Calculated properties

With HSE06, we obtain for Ge(PO4)F [Pnma] a calculated Eg^dir of 5.47 eV and a calculated band-gap energy (incl. SOC) of 5.47 eV. With HSE06, we obtain for Tl2MnF4 [I4/mmm] a calculated Eg^dir of 3.53 eV and a calculated band-gap energy (incl. SOC) of 3.32 eV. With HSE06, we obtain for RbHfF5 [Cmce] a calculated Eg^dir of 9.14 eV, a calculated band-gap energy (incl. SOC) of 9.09 eV and a calculated SOC-corrected minimum direct gap of 9.11 eV. With HSE06, we obtain for PdPtTeO6 [P-31c] a calculated Eg^dir of 2.66 eV. Calculations on Cs2PtBr4Cl2 [I4/mmm] with HSE06 yield a calculated Eg^dir of 2.38 eV, a calculated band-gap energy (incl. SOC) of 2.18 eV and a calculated SOC-corrected minimum direct gap of 2.42 eV. With r2SCAN, we obtain for Sr3RhCmO6 [R-3c] a calculated Eg^dir of 2.33 eV. Calculations on C10H10F2S2 [P-1] with HSE06 yield a calculated Eg^dir of 4.21 eV and a calculated band-gap energy (incl. SOC) of 4.21 eV. With HSE06, we obtain for Na3CoIn3O8 [R-3m] a calculated Eg^dir of 2.90 eV.